Q: What does PET-OMat, harmonic (on a structure that the potential relaxed and DFT didn't) give for Ba3Ir2O9 (R-3m)?
A: The lowest optical phonon at Γ (negative if imaginary) by a learned potential is -37 cm⁻¹, the highest phonon at Γ without the LO shift by a learned potential is 711 cm⁻¹, the lowest phonon among the waves that double the cell (negative if imaginary) by a learned potential is -8 cm⁻¹, the most imaginary phonon (negative, or 0 if there is none) by a learned potential is -37 cm⁻¹ and the top of the phonon spectrum by a learned potential is 714 cm⁻¹.